Calculated properties

1. Al (Fm-3m), substitutional Pb impurity (PbAl), x_Pb = 1.85%: DFT (PBE) average distance from the impurity site to the 12 nearest atoms 2.991 Å, per-atom volume change ΔV/V0 2.022 %
2. rhombohedral graphite (C), sheet, 2 layers thick: PET-OMAD-S (machine-learned potential) (remark: doubtful: it includes the strain energy of another functional's geometry) cleavage energy -0.04 J m-2
3. Mg5In (P-62m), (10-10) face, 4.8 Å thick film: DFT (PBEsol) calculated band gap Eg 0.00 eV
4. Ti5NbC3N3 (Cm), Se atom occupying a N lattice site (SeN) (next to 2 Nb and 4 Ti), x_Se = 11.1%: r2SCAN meta-GGA lattice parameter a 10.28 Å, b-axis lattice constant 3.092 Å, c 8.775 Å, average distance from the impurity site to the 6 nearest atoms 2.425 Å, per-atom volume change ΔV/V0 4.467 %
5. KHg2, (110) film, roughly 9 Å in thickness, outermost Hg sites occupied by Ag: r2SCAN meta-GGA (remark: doubtful) density of states within about 0.2 eV of the Fermi energy 0.426 states/eV per atom
6. In4GaAs2Sb3 (Cm), (010) surface, 8.9 Å film: DFT (PBEsol) γ_surf 0.43 J m-2
7. AgNO2 (Imm2), sheet, 2 layers thick: LAK electron affinity (EA) 5.32 eV
8. zinc-blende ZnSe (F-43m), (110) face, 10.0 Å thick film: r2SCAN meta-GGA ionization energy 5.95 eV [experiment: ionisation energy = 6.82 eV ((110) face, photothreshold)]
9. CdCuSeSO8 (Cm): DFT (PBE) average distance from Cd to its 6 nearest neighbors 2.345 Å, average distance from Cu to its 6 nearest neighbors 2.147 Å
10. corundum-type Ga2O3, (0001) face, 9.0 Å thick film: MACE-MPA-0+D3(BJ) (machine-learned potential) γ_surf 1.36 J m-2
11. HfZrSn2S8 (C222): DFT (PBEsol) E_f -0.81 eV per atom
12. Hf3ZrSe8 (P2/m), sheet, 1-layer-thick film: HSE06 hybrid DFT calculated band gap Eg 1.15 eV
13. MgSnO2 (P2_1/m), (010) face, 3.5 Å thick film: DFT-LDA (remark: doubtful: it includes the strain energy of another functional's geometry) γ_surf 0.91 J m-2
14. Hf3ZrO8 (I-42m), neutral Hf vacancy (site 2 of 2), 24-atom cell: DFT (PBE) total spin moment ms of the cell 4.001 μ_B, max. atomic spin moment ms 0.556 μ_B
15. fcc La, (001) face, 7.7 Å thick film: WC+SOC vacuum work function 2.85 eV [experiment: La (P63/mmc): work function = 3.3 eV (value at 0 K)]
16. TiNbO4 (I-4m2), (100) face, 7.8 Å thick film: DFT (PBE) density of states within about 0.2 eV of the Fermi energy 0.184 states/eV per atom
17. CdHgZnTe3, (010) film, film thickness ca. 9 Å, Miller indices {100} in the underlying tetragonal lattice, S substitution at the outermost Te positions: DFT (PBE) calculated band gap Eg 0.64 eV
18. AgAu2 (Immm), (010) face, 6.1 Å thick film: DFT (PBEsol) avg. NN distance rNN 2.846 Å, slab thickness d between the centres of the outermost atoms 4.042 Å, minimum nearest-neighbour distance 2.843 Å
19. SnSSe (P-3m1), sheet, 4 layers thick: PBE+D3(BJ) ionization energy 5.87 eV
20. AlN (F-43m), P substituting for N, 1 in 27: DFT (PBEsol) substitution energy E_sub 4.35 eV
21. CoPdSi (P-62m), Ge atom occupying a Si lattice site (GeSi) (next to 6 Co and 3 Pd), 1/9 substitution: DFT (PBEsol) substitution energy E_sub 0.93 eV
22. SiO2, (010) film, roughly 9 Å in thickness, outermost O sites occupied by Se: DFT-LDA ionization energy 5.91 eV
23. Sc3AlN4 (P-43m), neutral N vacancy, 32-atom cell, from the pure elements: PET-OMat-S+D3(BJ) (machine-learned potential) formation enthalpy 3.59 eV
24. SnGeSi4 (Imm2), (010) face, 4.0-Å-thick slab passivated with hydrogen: DFT (PBEsol) ionization energy 4.76 eV
25. TaP (P-6m2), Hf substituting for Ta, under -1.2% of biaxial strain in the (0001) plane, 1 in 18: WC density of states within about 0.4 eV of the Fermi energy 0.226 states/eV per atom
26. Ba2ZrTiO6 (Fm-3m), neutral vacant Zr site (VZr), 40-atom simulation cell, with respect to the elemental phases: DFT (PBEsol) formation enthalpy 15.49 eV
27. InGa5N6 (P31m), (10-10) face, 9.7 Å thick film: DFT (PBEsol) avg. NN distance rNN 1.913 Å, slab thickness d between the centres of the outermost atoms 8.527 Å, minimum nearest-neighbour distance 1.831 Å
28. NiCuAl2 (P4/mmm), (110) surface, 6.2 Å film: WC density of states within about 0.2 eV of the Fermi energy 0.424 states/eV per atom
29. PbCl2-type BaI2: PBE+D3 (remark: doubtful: it includes the strain energy of another functional's geometry) E_f -2.14 eV per atom [experiment: formation enthalpy = -605 kJ/mol (298 K)]
30. tetragonal LaC2 (I4/mmm), (001) face, 9.8 Å thick film: PBE+D3(BJ) density of states within about 0.2 eV of the Fermi energy 0.403 states/eV per atom
31. hexagonal LiZnSb, (10-10) face, 15.5 Å thick film: PBE+D3(BJ) electron affinity (EA) 3.90 eV
32. ZnCl2 (Pna21), (010) surface, 15.6 Å film: HSE06@PBE calculated lowest direct bandgap 5.107 eV